Computed values

r²SCAN run on low-density amorphous InGaZnO₄ (5.53 g/cm³), Ga atom (bonded to 5 O; 3.52 Å from the defect) at an O vacancy holding two H (charge 0; as two H on metals; the missing O was bonded to 1 Ga and 2 Zn; nearest metals Zn at 1.7 Å, Ga at 2.2 Å, Zn at 2.6 Å, Zn at 3.3 Å and Ga at 3.7 Å) (remark: such values missed their lab check; a learned potential made the glass; includes a lasting rearrangement of the glass) finished: ⁷¹Ga quadrupole coupling constant (C_Q) = 15.9 MHz, quadrupolar asymmetry parameter ηQ = 0.77